Calculated properties

HfBeSi (P63/mmc), r2SCAN structure
functional: LAK + Boltzmann transport with a constant mean free path
remark: the same calculation in r2SCAN missed its lab check; a component's sign depends on the scattering that is assumed
initial slope dρ_H/dB of the ordinary Hall resistivity for B ∥ a at 295 K (negative if electron-like): 2.99 ×10⁻¹⁰ m³/C
295 K low-field ordinary Hall coefficient (B along c, electrons negative, holes positive): -19.6 ×10⁻¹⁰ m³/C
orientationally averaged weak-field ordinary Hall coefficient at 295 K: -4.53 ×10⁻¹⁰ m³/C

B filling a single Rh vacancy 0.8 Å beneath the MnP-type RhSi(011) surface with Si termination, lattice constants ordered b < a < c, boron displaced from the site upon relaxation
functional: BEEF-vdW on rescaled rev-vdW-DF2 geometries
remark: the same calculation in rev-vdW-DF2 missed its lab check on pure metals
substitution energy of B for Rh (B referenced to gas-phase BH$_{3}$ minus 3/2 H$_{2}$, Rh to solid Rh): 2.10 eV
segregation energy ΔE$_{seg}$ referenced to a like site 3.3 Å beneath the surface (negative values favour this site): -0.56 eV

amorphous Si$_{40}$C$_{44}$H$_{60}$ (SiC:H, [H] = 42 at.%), reaction Si-H + HF → Si-F + H2 of one molecule with one Si-H bond, at the bond giving the lowest saddle point located
functional: r2SCAN on r2SCAN+rVV10 geometries
remark: barely checked against measurements; the glass is a bond-switching model; probably about 0.2 eV too low, to judge by coupled cluster on molecules
activation energy relative to the molecule's lowest-energy state next to the bond: 1.19 eV

beta-Ga2O3 (C2/m), interstitial C, charge 0, at a 3-fold site of O, C1 symmetry, local vibrational mode: the 2nd highest of 2, an asymmetric Ga-C-Ga stretch
functional: r2SCAN
remark: its lab check passed, but had no case like this
mode frequency (harmonic): 877 cm-1
harmonic LVM frequency (defect carbon as ¹³C instead of ¹²C): 846 cm-1

the reaction Ni(CH2CHCH2)(Cp)* + H* → Ni(Cp)* + CH3CHCH2* on Ni(111)
functional: harmonic transition-state theory on r2SCAN+rVV10//rev-vdW-DF2
remark: the same calculation in rev-vdW-DF2 missed its lab check on barriers; the path may rise further; a much lower path may exist; only an estimate, as no saddle converged
base-10 logarithm of the per-site forward rate constant in s⁻¹ at 200 °C and unit coverages: 0.2
base-10 logarithm of the per-site forward rate constant in s⁻¹ at 300 °C and unit coverages: 2.3
base-10 logarithm of the per-site forward rate constant in s⁻¹ at 400 °C and unit coverages: 3.8
log10 k$_{b}$ (s⁻¹ per site, unit coverages) at 300 °C: -8.9

bare molybdenum(110), Mo(CO)6 adsorbed on a full inhibitor layer of HCOOH (bound by HCOOH → CHO2* + ½ H2; 7.2 per nm²), less one molecule per cell,, supercell area of 1.54 nm²
functional: rev-vdW-DF2//r2SCAN+rVV10
remark: not checked against measurements
energy of molecular adsorption, with negative values meaning bound: -0.67 eV

AlN (F-43m), Mn on Al's site at the intrinsic stacking fault on (111), charge -1
functional: r2SCAN
remark: not checked against measurements
dopant segregation energy at the site closest to the fault plane, taken from the side of the polar fault with the lower dopant energy, negative values meaning segregation is favored: 0.459 eV
dopant segregation energy at the most favorable site near the fault, taken from the side of the polar fault with the lower dopant energy, negative values meaning segregation is favored: -0.017 eV

Cl at the Cu(111)/Ti(0001) coincidence interface, one impurity atom per 0.66 nm², near-coincidence match of 4:3 surface cells, in-plane rotation 30°, misfit accommodated by straining the titanium -0.6% and -0.6%
functional: RPBE
remark: not checked against measurements; an idealized interface, with no sites tried inside the Ti; a lower, rearranged form isn't counted
minimum segregation energy over all sites, relative to a substitutional site in bulk Cu (negative if bound): -1.28 eV

aqueous Si–N cleavage of the Si(OH)3-NHSi(OH)3 cluster model of SiN_x with water as the reactant and H3PO4 as the promoter, with 3 extra explicit water molecules and 1 M etchant, via an associative route
functional: ωB97M-V/SMD//B3LYP-D4
remark: this method missed its lab check; a structure keeps a stray imaginary mode
ΔG(TS2, Si–N cleavage + H transfer) vs. separated reactants at 25 °C: 38.1 kJ/mol

LaAlO$_{3}$ in its perovskite form, single-domain C2/m phase at 0 K, (111) thin film with -2% in-plane biaxial strain, axes a$_{pc}$ ≤ b$_{pc}$ ≤ c$_{pc}$, strain held fixed
functional: LDA
remark: not checked against measurements
out-of-plane differential permittivity averaged over fields from −1 to +1 MV/cm: 24.2
through-thickness polarization induced by a 1 MV/cm field: 2.05 μC/cm²
out-of-plane energy storage density at 1 MV/cm: 1.03 J/cm³

the Σ5 (210)[001] symmetric tilt grain boundary in rutile TiO2
functional: r2SCAN
remark: not checked against measurements
Griffith work of fracture of the perfect crystal on the boundary planes: 1.98 J m-2

gaseous ZrH(NHMe)3, name: hydridotris(methylamido)zirconium
functional: ωB97M-V without VV10//ωB97X-D3(BJ)
remark: not checked against measurements
static isotropic electronic polarizability α$_{iso}$: 16.8 Å³